DFT results

Calculations on La2Ni15In11 (Cm) with r²SCAN, from the Fermi surface yield a mean plasma frequency of 2.26 eV.

Calculations on Nb3C (niobium carbide) (Pmmn, No. 59) with DFT-r2SCAN yield a mean linear thermal expansion at 300 K in the full quasi-harmonic approximation by r2SCAN of 5.2 10⁻⁶/K and a share of the positive part of the expansion at 300 K that modes with a negative Grüneisen parameter cancel, by r2SCAN of 0.00 %.

With r²SCAN+rVV10, we obtain for Hg3In2Te6 (mercury indium telluride) (C2, No. 5) a volume of 34.8 Å³/atom.

Calculations on the (100) surface plane of PbSi7N10 (Pc, No. 7) with DFT-r2SCAN (remark: may be polar) yield a surface energy of 2.09 J/m2.

Calculations on CdGa4Sb4Se (R3m, No. 160) with r²SCAN+rVV10 yield an energy of formation of -0.30 eV/atom.

With DFT-r2SCAN, we obtain for the (001) surface plane of Ba-Mg compound Ba4Mg (I4/mmm, No. 139) (remark: on the second side of (001), next to Ba) a barrier to splitting adsorbed NH3 in r2SCAN of 0.95 eV, a barrier to splitting gaseous NH3 in r2SCAN of 0.42 eV, an energy of NH3's fragments side by side in r2SCAN of -1.99 eV and a transition-state energy for splitting NH3 in r2SCAN of 0.425 eV.

With DFT-r2SCAN, we obtain for Mn3AlC (manganese aluminum carbide) (Pm-3m, No. 221) a bulk modulus of 116 GPa.

With the study of adsorption in BEEF-vdW (on RPBE's structures), we obtain for the (010) surface of Ta3GaC (Cmcm) (slab: large) a spread of the adsorption energy of CO over BEEF-vdW's ensemble of 0.31 eV.

Calculations on AlSiCN (P3m1) with a learned potential, Reuss's bound at 300 K, on a structure that the potential relaxed and DFT didn't yield a Reuss bulk modulus at 300 K by a learned potential of 211.4 GPa.

With the study of a defect (r²SCAN+rVV10, against HSE06's band edges), we obtain for Li(i) in As2Se2S (C2/m, No. 12) a defect's formation energy in mid-gap, under the growth that favours it of 0.49 eV and an interstitial's formation energy in mid-gap, from its element of -1.77 eV.

Calculations on the (210) surface plane of ordered Ta0.5Nb0.5Tc (Fm-3m, No. 225) with DFT-r2SCAN yield a surface energy of 3.36 J/m2.

With DFT-r2SCAN, we obtain for Ag4Cu8PtP3S16 (P1, No. 1) a volume of 18.7 Å³/atom.

With r²SCAN+rVV10, we obtain for Ba4HfO6 (barium hafnium oxide) (R-3c, No. 167) an energy of formation of -3.19 eV/atom.

Calculations on the Ru-Ir compound RuIr7 (Fm-3m, No. 225) with DFT-r2SCAN yield a shear modulus of 242 GPa and a Young's modulus of 598 GPa.

With DFT-HSE06, we obtain for Bi3SbSe6 (P2_1/m, No. 11) a calculated least direct gap of 1.22 eV.

With DFT-r2SCAN, we obtain for the Mg-Ir compound MgIr3 (Imm2, No. 44) a net moment of 0.00 μB/atom.

With DFT-r2SCAN, we obtain for CoTe7Se8O32 (P1, No. 1) a shear modulus of 25 GPa and a Young's modulus of 60 GPa.

With DFT-r2SCAN, we obtain for Ni2CuSi4 (nickel copper silicide) (R-3m, No. 166) a density of 5.33 g/cm³, an energy above competing phases of 260 meV/atom, a cohesive energy of 4.61 eV/atom and a states at Fermi level of 0.38 per eV per atom.

With HSE06 (on a learned potential's structures, which DFT didn't relax again where its forces were small, with any size correction from that potential's own relaxations, and in HSE06's lattice), we obtain for zircon-type ThGeO4 a migration barrier for interstitial Cu along the easiest path, by HSE06 of 0.027 eV.

Calculations on Mg3BeSe4 (magnesium beryllium selenide) (I-42m, No. 121) with DFT-HSE06 yield a calculated band gap of 3.79 eV.

With PET-MAD, on structures that it relaxed and DFT didn't, we obtain for the (221) surface plane of Fe-Ir compound Fe3Ir5 (Cmmm, No. 65) (remark: on (221), next to Fe) a barrier to splitting adsorbed H2 by a learned potential, which relaxed the structures of 0.03 eV and a transition-state energy for splitting H2 by a learned potential, which relaxed the structures of -0.62 eV.

Calculations on CdZnGe2P4 (I-4, No. 82) with DFT-HSE06 yield a complexity factor of the holes in HSE06 of 1.5, a hole mass in HSE06, in the lightest direction of 0.45 mₑ, a hole mass in HSE06, in the heaviest direction of 0.52 mₑ, a least vertical distance from the holes' band to the next, near its edge, in HSE06 of 0.00 eV, an assured complexity factor of the holes in HSE06 of 1.5 and an assured density-of-states mass of the holes in HSE06 of 0.63 mₑ.

With DFT-r2SCAN, we obtain for the (-112) surface plane of Bi6Ti3WO18 (bismuth titanium tungsten oxide) (P1, No. 1) a surface energy of 0.81 J/m2.

Calculations on the (110) surface plane of Ta2OsB2 (tantalum osmium boride) (P4/mnc, No. 128) with DFT-r2SCAN yield a surface energy of 3.25 J/m2.

With DFT-r2SCAN, we obtain for Ge32Se31S (Pm-3m, No. 221) a net moment of 0.00 μB/atom.

With DD-r²SCANH, we obtain for KSi2BO6 (P212121) an excess of the least direct gap over the band gap by DD-r2SCANH of 0.05 eV.

Calculations on MgB12C2 (Pm, No. 6) with DFT-r2SCAN yield an energy of formation of -0.17 eV/atom.

With r²SCAN+rVV10, we obtain for the (100) surface plane of Tl2ZrO3 (thallium zirconium oxide) (P2_1/m, No. 11) (remark: about 0.3 eV more on a face of like energy) a semilocal electron affinity of 3.27 eV and a semilocal ionisation energy of 5.03 eV.

Calculations on Li2Pb5Cl12 (lithium lead chloride) (C2/m, No. 12) with G0W0 from r²SCAN yield a calculated band gap by G0W0 of 4.99 eV.

With HSE06, as a correction to r²SCAN+rVV10, we obtain for the (10-110) surface of Pb4SnTe5 (R-3m) an ionisation energy by HSE06 of 4.53 eV and an electron affinity by HSE06 at the most stable face of 3.61 eV.

With r²SCAN+rVV10, we obtain for CaSnF6 (calcium tin fluoride) (Fm-3m, No. 225) a net moment of 0.00 μB/atom.

Calculations on the (10-10) surface of BaAl5 (P6/mmm) with r²SCAN+rVV10 yield a work function of 2.77 eV.